Computed values

- KBaTaO₄ [I4mm, tetragonal]: r2SCAN meta-GGA nearest neighbours (Ta–O) 1.91 Å, nearest neighbours (Ba–O) 2.68 Å, nearest neighbours (K–O) 2.75 Å
- ErNi3Al9 [R32]: r2SCAN meta-GGA nearest neighbours (Ni–Al) 2.31 Å, nearest neighbours (Er–Al) 2.96 Å
- Ni₄PdSe₈ [C2/m, monoclinic]: r2SCAN meta-GGA nearest neighbours (Ni–Se) 2.36 Å, nearest neighbours (Pd–Se) 2.59 Å
- Hf₃Ru₄Ge [Pmmm, orthorhombic]: r2SCAN meta-GGA nearest neighbours (Hf–Ru) 2.68 Å, nearest neighbours (Ru–Ge) 2.68 Å
- YAu₃Al₂ [Cmmm, orthorhombic]: r2SCAN meta-GGA nearest neighbours (Au–Al) 2.66 Å, nearest neighbours (Y–Au) 3.02 Å
- Ca₃Si₂As₄ [C2/c, monoclinic]: r2SCAN meta-GGA nearest neighbours (Si–As) 2.31 Å, nearest neighbours (Ca–As) 2.97 Å
- CaRu₂Ga₂C [P4/mmm, tetragonal]: r2SCAN meta-GGA nearest neighbours (Ru–C) 2.03 Å, nearest neighbours (Ga–Ga) 2.48 Å, nearest neighbours (Ca–C) 2.80 Å
- La₂ZrCo₉ [R3̄m, rhombohedral]: r2SCAN meta-GGA nearest neighbours (Co–Co) 2.35 Å, nearest neighbours (Zr–Co) 2.81 Å, nearest neighbours (La–Co) 2.89 Å
- Sc₃Zr₃Al₂ [Pmmm, orthorhombic]: r2SCAN meta-GGA nearest neighbours (Zr–Al) 3.09 Å, nearest neighbours (Sc–Sc) 3.10 Å, nearest neighbours (Sc–Zr) 3.10 Å
- PrVO4 [P21/c]: r2SCAN meta-GGA nearest neighbours (V–O) 1.69 Å, nearest neighbours (Pr–O) 2.47 Å
- BaCa2Pt7B2 [R-3m]: r2SCAN meta-GGA nearest neighbours (Pt–B) 2.19 Å, nearest neighbours (Pt–Pt) 2.78 Å, nearest neighbours (Ca–Pt) 3.18 Å, nearest neighbours (Ba–Pt) 3.19 Å
- KBeAlH₆ [P312, trigonal]: r2SCAN meta-GGA nearest neighbours (Be–H) 1.63 Å, nearest neighbours (Al–H) 1.73 Å, nearest neighbours (K–H) 2.51 Å
- AgTe₃I [Pmna, orthorhombic]: r2SCAN+rVV10 nearest neighbours (Te–Te) 2.75 Å, nearest neighbours (Ag–Te) 2.79 Å, nearest neighbours (Ag–I) 2.90 Å
- Tl₂IrF₆ [P3̄m1, trigonal]: r2SCAN meta-GGA nearest neighbours (Ir–F) 1.95 Å, nearest neighbours (Tl–F) 2.94 Å
- AgCrGeSe3 [Cmcm]: r2SCAN meta-GGA nearest neighbours (Ag–Se) 2.53 Å, nearest neighbours (Cr–Se) 2.53 Å, nearest neighbours (Ge–Se) 2.55 Å
- MgMn₂Br₆ [C2/m, monoclinic]: r2SCAN+U+rVV10 nearest neighbours (Mg–Br) 2.67 Å, nearest neighbours (Mn–Br) 2.69 Å
- RbScSe2 [P63/mmc]: r2SCAN+rVV10 nearest neighbours (Sc–Se) 2.74 Å, nearest neighbours (Rb–Se) 3.36 Å
- Mg₅ZnIn₆ [Immm, orthorhombic]: r2SCAN meta-GGA nearest neighbours (Mg–In) 3.06 Å, nearest neighbours (Mg–Zn) 3.08 Å
- potassium tetrafluoroindate (KInF₄) [Pnma, orthorhombic]: r2SCAN meta-GGA nearest neighbours (In–F) 2.02 Å, nearest neighbours (K–F) 2.66 Å
- Li₂CeYF₈ [I4̄, tetragonal]: r2SCAN+U nearest neighbours (Li–F) 1.89 Å, nearest neighbours (Y–F) 2.25 Å, nearest neighbours (Ce–F) 2.37 Å
- BaYSe₂ [R3m, rhombohedral]: r2SCAN+rVV10 nearest neighbours (Y–Se) 2.88 Å, nearest neighbours (Ba–Se) 3.21 Å
- Rb₃CrF₆ [Fm3̄m, cubic]: r2SCAN+U nearest neighbours (Cr–F) 1.91 Å, nearest neighbours (Rb–F) 2.61 Å
- La2MnPt6B [R-3m]: r2SCAN meta-GGA nearest neighbours (Pt–B) 2.11 Å, nearest neighbours (Mn–Pt) 2.60 Å, nearest neighbours (La–Pt) 3.06 Å
- La2FeGa3 [P63/mmc]: r2SCAN meta-GGA nearest neighbours (Fe–Ga) 2.66 Å, nearest neighbours (La–Ga) 3.18 Å